DFT results

At the ωB97M-V/SMD//B3LYP-D4 with no outer waters level, aqueous [Ti(C3H6NO3)(OH)3(H2O)] (distorted octahedral, singlet, ligand bound by 1 amine N and 1 carboxyl O, protonated at alcohol O; ligand, in any protonation state: L-serinate) shows a HOMO eigenvalue of -10.267 eV, an energy of the lowest unoccupied molecular orbital (which may be diffuse) of 0.600 eV, a solvation energy from a continuum solvent model of -183.6 kJ mol⁻¹ and a total dipole μ_tot of 15.57 D. At the CCSD(T)//ωB97X-D3(BJ) level, the gas-phase dissociation BCl3(SMe2) → BCl2(SMe2) + Cl (remark: not checked against measurements) shows an energy required to break the bond at T = 0 K of 4.76 eV. According to r2SCAN+rVV10 on rev-vdW-DF2 geometries, an ordered monolayer of the carboxylic acid C3H6O2 (R-COOH → RCOO* + ½ H2, R = ethyl) on pristine (100) face of TiN (molecular coverage 3.2 nm⁻², 2 per periodic cell) (remark: this kind of calculation missed its lab check; such changes were mostly too negative) has a work function change upon coating of 0.14 eV. According to DFT-HSE06, the point defect Cu_Ti in rutile titanium dioxide (charge +2, spin 5/2, about C1 symmetry, nucleus: Ti with 6 O at 1.82 to 2.13 Å, 3.19 Å from the atom with the most spin) (remark: hardly checked against measurements for such a metal; a lower, rearranged state exists) has a smallest-magnitude principal value of the ⁴⁷Ti hyperfine tensor of 1.43 MHz, a ⁴⁷Ti principal hyperfine coupling constant (intermediate in magnitude) of 1.54 MHz, a principal value of A(⁴⁷Ti) with the largest magnitude of 1.64 MHz and a core-polarization contribution to the ⁴⁷Ti isotropic hyperfine coupling of -0.36 MHz. According to harmonic transition-state theory on rev-vdW-DF2, the reaction Ni(dmap)* + H* → Ni* + Hdmap* on Ni(111) (Hdmap: 1-dimethylamino-2-propanol, dmap: 1-dimethylamino-2-propoxide) (remark: this method missed its lab check on barriers) has a log10 of the forward reaction rate per site in s⁻¹ at unit coverages and 200 °C of -4.7, a log10 of the forward reaction rate per site in s⁻¹ at unit coverages and 300 °C of -1.7, a log10 of the forward reaction rate per site in s⁻¹ at unit coverages and 400 °C of 0.5 and a log10 of the backward rate constant in site⁻¹ s⁻¹ at 300 °C and unit coverages of 8.5. At the r2SCAN ΔSCF on r2SCAN+rVV10 geometries level, an O atom (bonded to C) of gaseous formic acid (HCOOH) (free molecule) shows an O 1s core ionization energy (vacuum-level reference, calibrated using one measured peak) of 538.88 eV, an oxygen 1s core-electron binding energy shift (ΔCEBE) from O bonded to 2 H in gaseous H2O of -1.02 eV, an initial-state component of the O 1s binding energy shift with respect to O coordinated by 2 H atoms in gaseous H2O of 0.11 eV and a final-state contribution to the O 1s core-level shift relative to O bonded to 2 H in gas-phase H2O of -1.13 eV. At the PBEsol ΔSCF on r2SCAN+rVV10 geometries level, an S atom (in OS; bonded to O, and to 2 Ru of the surface) of reacted SOCl2 (split into OS (on Ru) and 2 × Cl (on Ru)) on bare Ru(0001) slab (at a coverage of 0.99/nm²) (remark: not checked against measurements; other products may be lower) shows a vacuum-referenced S 2p3/2 BE shift (WF of the adsorbate-free surface added) from S coordinated to O and 2 Cl in SOCl2 vapor of -6.08 eV. At the scalar-relativistic LDA level, an isolated pair of neutral Ne and As atoms (lowest electronic state found, relative to the separate atoms) (remark: not checked against measurements) shows an interatomic potential energy U(r) at r = 1 Å of 49.75 eV, an interatomic potential energy U(r) at r = 1.1 Å of 30.57 eV, an interatomic potential energy U(r) at r = 1.2 Å of 19.27 eV, an interatomic potential energy U(r) at r = 1.3 Å of 12.48 eV, an interatomic potential energy U(r) at r = 1.4 Å of 8.332 eV and an interatomic potential energy U(r) at r = 1.5 Å of 5.741 eV. According to r2SCAN with a full core hole, an O atom (neighbours In at 2.08 Å (which has 5 O), In at 2.11 Å (5 O), In at 2.19 Å (6 O)) in amorphous In2O3 (quenched, defect-free, sample ID 2, 1 eV broadening applied, energy calibrant: measured ZnO peak) (remark: such values missed their lab check; a learned potential made the glass) has an O K-edge XAS peak position (5th of 5 peaks) of 547.0 eV. According to HISS, the point defect Ta_i in 4H-silicon carbide (overall spin moment 0 μB when the defect charge is +1, 1 μB when it is 0) (remark: a lower electronic state was found; such barriers missed their lab check, and real ones can be far lower) has a ΔEb for h⁺ capture (Marcus), initial charge state 0 of 2.35 eV. At the r2SCAN+rVV10 level, single W atom on freestanding 1H-MoS2 monolayer with two adjacent S column vacancies (four S atoms missing) (at its adsorption site) (remark: this method missed its lab check) shows a d⊥ from the sheet mid-plane of 1.39 angstrom. According to ωB97M-V without VV10//ωB97X-D3(BJ), gaseous VOBr3 (name: tribromooxovanadium) has a magnitude of the dipole moment of 0.61 D. According to PBE0-D3(BJ), the gas-phase reaction SiPh(OMe)3 + H2O → Si(OH)(OMe)3 + C6H6 (remark: not checked against measurements) has a ΔH_rxn at 298 K of -97.1 kJ mol⁻¹ and a reaction entropy change at 298 K, 1 bar of 7 J/(mol K). At the rev-vdW-DF2 level, Co(CH3CH(CH2)CH3)Cl adsorbed on Al/Co-terminated CoAl(110) (remark: the program warned about an electronic state) shows a carbon–hydrogen bond length in the adsorbate of 1.20 angstrom, a longest carbon-carbon bond length in the adsorbate of 1.54 angstrom and a cobalt–chlorine bond length in the adsorbate of 2.16 angstrom. According to RPBE on rescaled r2SCAN geometries, a freestanding 0.41 nm thick membrane with (111) surface orientation, made of NiAl (nickel monoaluminide) (Pm-3m, No. 221) (conduction along [10-1] at 300 K, 5 layers of atoms, each face ending in aluminum) (remark: not checked against measurements) has a Sharvin conductance per unit width with EF shifted by -0.2 eV of 6.02 G₀/nm, a Sharvin conductance per unit width with EF shifted by -0.1 eV of 5.57 G₀/nm, a Sharvin conductance per unit width with EF shifted by +0.1 eV of 4.02 G₀/nm and a Sharvin conductance per unit width with EF shifted by +0.2 eV of 3.39 G₀/nm. According to r2SCAN+rVV10//rev-vdW-DF2, the elementary step cyclo[CCCHCHCH]* ⟶ CCHCHCHC* on the Al-terminated (110) facet of Al3Ti (remark: the same calculation in rev-vdW-DF2 missed its lab check) has an Ea from the adsorbed reactant of 0.64 eV.